First-principles data

monoclinic Ag2S5Sr2Zr(010) surface [C2/m], 5.8 Å film by hybrid DFT (HSE06) -> calculated smallest direct gap 1.046 eV
tetragonal CoFeRh2 [I-4m2], V_Rh^× (site 2 of 2), 32-atom cell, from the pure elements by MACE-MPA-0 (machine-learned potential) -> formation energy 1.85 eV
monoclinic B15Ga3O2P16 [Cm], middle pair by hybrid DFT (HSE06) -> density of states within about 0.4 eV of the Fermi level 0.002 states/eV per atom
trigonal Cl6KMgSb [P312] by DFT (r2SCAN) -> mean electron effective mass 1.40 m_e